First-principles data

N-doped amorphous Ga-Zn-O (one N_O, Ga:Zn = 1:5), at an O site originally bonded to Ga at 1.81 Å, Zn at 1.86 Å, Zn at 1.92 Å by DD-PBE0 (remark: a learned potential made the glass; not checked against measurements, and a related check on crystals missed; one site in one model) → ΔE for filling V_O with ½N2 (q = 0 → -1, E_F = E_CBM, negative if favorable) 0.11 eV, ΔE for filling V_O with ½N2 (q = +2 → -1, E_F = E_CBM, negative if favorable) -0.82 eV
oxygen vacancy (V_O) in amorphous indium gallium zinc oxide with In:Ga:Zn = 1:3:2, Fermi level at the conduction band minimum, against ½O2 by HISS (remark: a learned potential made the glass; not checked against measurements) → standard deviation over samples of the lowest formation energy plus long-range migration barrier, charge +2 0.16 eV
adsorbed CH2CCH on β-phase Mo2N(001) with a mixed Mo–N termination by r²SCAN+rVV10//rev-vdW-DF2 (remark: the same calculation in rev-vdW-DF2 missed its lab check) → formation energy relative to CH4(g) and H2(g) 2.48 eV
Mo3Si [No. 223], freestanding 0.43 nm thick membrane with (110) surface orientation, made, 5 atomic layers, both faces Si-terminated, 300 K, current along [1-10] by RPBE on rescaled r²SCAN geometries (remark: not checked against measurements) → ballistic electrical conductance per unit transverse length 4.33 G₀/nm, Sharvin conductance per unit cross section G_Sh/A 0.771 ×10¹⁵ S/m², ballistic conductance per unit area normalised by its bulk value 1.01, σ/σ_bulk (same constant τ) 0.752
amorphous Ga-Zn-O with Ga:Zn = 5:1, O atom (bonded to 2 Ga and 1 Zn; 3.07 Å from the defect) at an O vacancy holding one H (charge +1; as H on metal; the missing O was bonded to 3 Ga; nearest metals Ga at 2.0 Å, Ga at 2.4 Å, Ga at 2.5 Å, Ga at 3.1 Å and Zn at 3.5 Å) by DFT (r2SCAN) (remark: such values missed their lab check; a learned potential made the glass) → electric quadrupole coupling constant C_Q of the O-17 nucleus 5.61 MHz, quadrupole asymmetry parameter η 0.22
interstitial-type O defect near the boundary of non-crystalline HfO2 on non-crystalline InGaZnO4, 3.9 Å into the amorphous HfO2 from interface 1, bonded to 3 Hf + 1 O at charge +2, bonded to 3 Hf at charge -2 by TASK (remark: one site in one model; includes a wider rearrangement of the stack; the defect moves or rebonds away from this site; not converged with the cell's size; its depth differs with its charge; the same calculation in HSE06 missed its lab check) → (+1/-2) charge transition level above the VBM of amorphous InGaZnO4 1.30 eV
amorphous mixed oxide of indium, gallium and zinc in the atomic proportions 2:1:1, In atom (neighbours O at 2.13, 2.20, 2.22, 2.33 and 2.34 Å; H at 1.75 Å; nearest metal Zn at 3.03 Å; 1.75 Å from the defect) at interstitial H (charge -1; as H on metal; nearest metals In at 1.8 Å, Ga at 2.6 Å, Zn at 2.7 Å, Zn at 2.7 Å and In at 2.7 Å) by HSE06 on r²SCAN geometries (remark: such values missed their lab check, which had only other elements; a learned potential made the glass; usually not the lowest form at this charge; includes a lasting rearrangement of the glass) → ¹¹⁵In quadrupole coupling C_Q (eQV_zz/h) -416 MHz, quadrupole asymmetry parameter η 0.57
wurtzite GaN with Sc on 41.7% of the cation sites, (0001) film at -3% biaxial strain, one quasi-random Ga28Sc20N48 cell by DFT (PBEsol) (remark: not checked against measurements) → clamped static relative permittivity perpendicular to the c axis 11.12, ε_33^S (static) 12.73
Cu2O(100) model of Cu native oxide (5.6 bridging OH nm⁻²) compared with the methylated amorphous SiO2 model of SiOCH (2.8 Si-CH3 nm⁻², 1.4 OH nm⁻²), initial uptake of bis(ethylcyclopentadienyl)ruthenium after the inhibitor acetic acid (100 Pa; a layer with a one-molecule gap in each cell wherever it stays, which leaves SiOCH with none), precursor at 10 Pa by transition-state theory on r²SCAN+rVV10 (no better than guessing on published processes) (remark: this method missed its lab check on sticking probabilities; first steps on ideal surfaces, not a film's selectivity; one patch of a glass that a learned potential made; the limits are for a further step that takes 1 s or no time; the slab may have a lower form; this approach missed its lab check on selectivity; uptake on SiOCH may be too high; uptake on oxidised Cu may be too low) → lower limit of log10 of the uptake rate on oxidised Cu over that on SiOCH at 150 °C 2.8, upper bound of the log10 uptake-rate ratio of oxidised Cu to SiOCH at 150 °C 6.7
fluorinated bixbyite In2O3(111), with 3.4 F per nm², reaction In(NMe2)* + 2 F* → In vacancy + InF2(NMe2)(g) at a top In atom (originally bonded to 3 O and 3 F), 1.78 nm² cell by RPBE//r²SCAN+rVV10 (remark: not checked against measurements) → energy to desorb the etch product 3.00 eV
amorphous mixed oxide of indium, gallium and zinc in the atomic proportions 1:2:1, Ga atom (bonded to 4 O; 3.35 Å from the defect) at an O vacancy (charge +2; the missing O was bonded to 3 In; nearest metals In at 2.3 Å, In at 2.5 Å, In at 2.7 Å, Ga at 3.3 Å and Ga at 3.9 Å) by LAK on r²SCAN geometries (remark: such values missed their lab check; a learned potential made the glass; the sign means little, as η is near 1) → ⁷¹Ga NMR quadrupolar coupling parameter C_Q 10.2 MHz
a shorted capacitor of tetragonal (P42/nmc) ZrO2 (100) between Mo(110) electrodes, 8 cation planes thick, clamped to the polar phase's lattice, pseudocubic indices, fourfold axis in the plane along the polar phase's long axis, bcc Mo strained to fit the film, abrupt single-domain model by HSE06 band edges on the r²SCAN+rVV10 line-up (remark: this method missed its lab check) → Φ_Bn averaged over both interfaces 1.31 eV, two-interface average hole barrier Φ_h 4.45 eV
BaAu5 [P6/mmm] by DFT (r2SCAN) → a-axis length 5.840 Å, unit-cell edge length c 4.524 Å; vs experimental value: a = 5.69, c = 4.54 Å (CaZn5 type)
gas-phase reaction Cu(nacnac)(thf) → Cu(nacnac) + THF, nacnac: N,N'-dimethyl-2,4-pentanediiminato, thf: tetrahydrofuran by ωB97M(2)//PBE0-D3(BJ) (remark: this method missed its lab check) → bond strength as the dissociation enthalpy at T = 298 K 47.8 kJ mol⁻¹
amorphous In-Ga-O with In:Ga = 2:1, O atom (neighbours In at 2.10 Å (which has 5 O), In at 2.12 Å (3 O), In at 2.21 Å (5 O), In at 2.37 Å (5 O); 4.89 Å from the defect) at an O vacancy holding one H (charge 0; as H on metal; the missing O was bonded to 2 In and 1 Ga; nearest metals Ga at 1.9 Å, In at 2.2 Å, In at 2.3 Å, In at 3.4 Å and In at 3.5 Å) by LAK on r²SCAN geometries (remark: not checked against measurements; a learned potential made the glass; this form is never the stable one in HSE06) → ¹⁷O a_iso -69.0 MHz, smallest-magnitude principal value of the ¹⁷O hyperfine tensor -56.0 MHz, principal ¹⁷O HFCC (middle in magnitude) -56.0 MHz, ¹⁷O hyperfine tensor eigenvalue of greatest magnitude -96.0 MHz
atomic O on the Al-terminated γ-TiAl(110) surface, indices of the four-atom cell, the most weakly bound atom of an adsorbed layer of 4.4 O atoms/nm² (3 per cell), with the others left on the surface, most stable site by rev-vdW-DF2 → maximum host-atom displacement induced by all O atoms in the cell 0.32 Å, elastic energy stored in the cell's host lattice by all its oxygen atoms 0.86 eV